Computed values

Q: What does GGA-PBEsol give for diffusion of the Si self-interstitial along the coincidence interface of Si-terminated CoSi2(111) with N-terminated WC-type TaN(0001) (matched at 7:12 surface cells, rotated by 10.9°, TaN strained by -2.2% and -2.2%) (remark: the same calculation in r2SCAN missed its lab check; an idealized interface; the defect's lowest form includes an antisite, and might come apart; a lower structure may exist; the clean interface may be only metastable)?
A: The energy of the defect at the boundary minus that of the same defect in bulk CoSi2 is -1.84 eV.

Task: estimate the RPBE result for diffusion of the pair of substitutional Cu and a vacancy on Co sites along the Σ11 (113)[1-10] symmetric tilt grain boundary in fluorite CoSi2 (remark: not checked against measurements).
Answer: energy of the defect at the boundary minus that of the same defect in bulk CoSi2 -1.59 eV

Q: What does r²SCAN give for diffusion of the interstitial H along the coincidence interface of Si-terminated CoSi2(111) with Ru(0001) (matched at 7:13 surface cells, rotated by 5.2°, Ru strained by 2% and 2%) (remark: this method missed its lab check; an idealized interface)?
A: The energy of the defect at the boundary minus that of the same defect in bulk CoSi2 is -0.80 eV.